First-principles data

Tl2Cu2HfSe4 [P42/mcm]; HSE06; theoretical direct gap E_g^dir: 1.96 eV
RhSnS [P21/c]; HSE06; theoretical direct gap E_g^dir: 0.93 eV
novgorodovaite (Ca2(C2O4)Cl2·2H2O); r2SCAN+rVV10; theoretical direct gap E_g^dir: 4.21 eV
Rb2LiLuF6 [R-3m]; HSE06; theoretical direct gap E_g^dir: 8.37 eV; mass per unit volume: 4.66 g cm⁻³; formation energy with respect to competing phases: 27 meV/atom
zinc phosphorus triselenide [R-3]; HSE06; theoretical direct gap E_g^dir: 2.50 eV
K5TlS3 [Imm2]; HSE06; theoretical direct gap E_g^dir: 2.90 eV
NaCrF3 [Pnma]; r²SCAN; theoretical direct gap E_g^dir: 1.80 eV
Tl2InBr3 [Amm2]; HSE06; theoretical direct gap E_g^dir: 2.12 eV
PbCl2-type strontium fluoride; HSE06; theoretical direct gap E_g^dir: 9.54 eV
cubic Rb3Bi [Fm-3m]; HSE06; theoretical direct gap E_g^dir: 0.66 eV
TlCu3Se2 [P-3m1]; r2SCANh; theoretical direct gap E_g^dir: 1.58 eV; mass per unit volume: 6.01 g cm⁻³
LaAlH6 [R-3m]; HSE06; theoretical direct gap E_g^dir: 4.04 eV; mass per unit volume: 3.72 g cm⁻³; formation energy with respect to competing phases: -44 meV/atom
Fe2O3 [Cmc21]; r2SCAN+U+rVV10; theoretical direct gap E_g^dir: 3.20 eV; vs observed: Fe2O3 (corundum, R-3c): smallest direct gap = 2.58 eV (photoelectrochemical spectral response)
TaTe2Cl6 [C2/m]; HSE06; theoretical direct gap E_g^dir: 1.66 eV
antimony sulfobromide [P3m1]; HSE06; theoretical direct gap E_g^dir: 1.92 eV; vs observed: SbSBr (Pnma): optical gap = 2.2 eV (approximate, light absorption)
SbAsBr5F3 [P1]; r2SCAN+D4; theoretical direct gap E_g^dir: 1.34 eV